Within rVV10, a vanadium-on-molybdenum substitution in MoWSSe₃ (#31) (1 in 4) is found to have a substitution energy of 0.04 eV. Bi substituting for Hf (site 2 of 3) in HfTaCN (P1) (1 in 6) was studied in PET-OMat-S (machine-learned potential), where its substitution energy equals 7.30 eV. A phosphorus-on-selenium substitution in SnSSe (#186) (under +0.75% of biaxial strain in the (0001) plane (on the ordered crystal's own axes), 1 in 8) was studied in PET-OMat-S (machine-learned potential) (remark: doubtful: it includes the strain energy of another functional's geometry), where its substitution energy equals 1.77 eV. A lead-on-antimony substitution in trigonal Cs₃Sb₂Br₉ (#164) (1 in 4) was studied in DFT (PBE), where its substitution energy equals 0.17 eV.